Crystal	Space group	Case	Theory	Work function [eV]
ZnPdMg₃	-	(110) surface slab, ≈9-Å-thick layer with the outermost Mg substituted by Al, indices in the ordered crystal's lattice basis	r²SCAN	3.94
Pt₂LaSrAs₂	P3̄m1	(112̄0) surface plane, 6.4 Å thick film	AM05	3.58
Al₄Pt₂RhRu	P4mm	(110) surface plane, 10.9 Å thick film	HSE06	4.84
Zr₃S₅Te	-	Sb substitutional on S (Sb(S)) (site 1 of 2) in a sheet, site fraction 1/20	r²SCAN+D3(BJ)	5.91
nickel(II) selenide	-	(110) surface slab, around 9 Å in thickness	HSE06	4.89
Pd4NiAl5	P4/mmm	(110) surface, 4.2 Å film	r²SCAN	4.84
dinickel boride	Pnma	(001) surface plane, 9.3 Å thick film	r²SCAN	4.82
AgPd₂Ti₂	P4/mbm	(100) surface plane, 7.4 Å thick film	PBEsol	4.02
Ga₂HfY₂	P4/mbm	(100) surface plane, 7.3 Å thick film	HSE06	2.93
SnRuSe	-	(010) surface slab, ≈9-Å-thick layer with the outermost Se substituted by Te, indices in the ordered crystal's lattice basis	LDA	4.44
MoZr₅	P4/mmm	(110) surface plane, 9.3 Å thick film	v2-sregTM	4.10
LaZn2GaAl	Imm2	(010) surface, 10.5 Å film	PBEsol	3.87